Computed values

Within r2SCAN meta-GGA, an ordered alloy with Sn on 1 of 32 Si sites in Si [Fd-3m] (neutral Si31Sn cell of symmetry I-43m) is found to have an average cell edge a reduced to the host unit cell of 5.473 angstrom and a solute-induced change in volume ΔV per atom of tin, referenced to the pure matrix of 12.0 Å^3. An ordered alloy with B on 1 of 6 Al sites in AlN [P63mc] (wurtzite structure, neutral Al5BN6 cell of symmetry P31m) was studied in GGA-PBEsol, where its average cell edge a reduced to the host unit cell equals 3.030 angstrom and its mean c lattice constant per host cell equals 4.833 angstrom.